First-principles data

formula, system, functional, remark, result
unsupported 6-cation-layer (010) slab cleaved from ferroelectric o-Hf₀.₅Zr₀.₅O₂ (Pca21), "polarized along c, alternating planes of hafnium and zirconium, 2 oxygen per 27 Å² of each face exchanged one-to-one for NH", one-shot HSE06 on r2SCAN+rVV10 orbitals and geometries, not checked against measurements; the bare film is only metastable, "surface functionalization energy per O replaced by NH (from the bare film, reactant NH₃, byproduct H₂O, negative if downhill) 0.823 eV"
freestanding (112)-oriented tetragonal ZrO₂ (P42/nmc) thin film with a thickness of 8 cation layers, "1 oxygen per 37 Å² of each face exchanged for 2 fluorine apiece, indices for lattice parameters 3.6, 3.6 and 5.2 Å", one-shot HSE06 on r2SCAN+rVV10 orbitals and geometries, not checked against measurements; the bare film is only metastable; it may have no barrier to the lower form; only metastable, "E_sub per substitution of 2 F for one O on the pristine slab, using HF and producing H₂O (negative when energetically favoured) -3.023 eV; Δ(E_vac − E_VBM) relative to the bare film (bulk VBM, mean of the two faces) 1.70 eV"
a free-standing (011) film of 5 cation layers cut from polar orthorhombic (Pmn21) HfO2, "indexed on a 3.4 × 5.1 × 3.8 Å cell, with 2 × (O replaced by NH) on each face per 43 Å² cell", PBEsol on r2SCAN+rVV10 geometries, "not checked against measurements; includes the effect of the field from its faces' net charge; it may have no barrier to the lower form; rough, as the bare film leaves this phase; only metastable", "surface functionalization energy per O replaced by NH (from the bare film, reactant NH₃, byproduct H₂O, negative if downhill) 1.899 eV"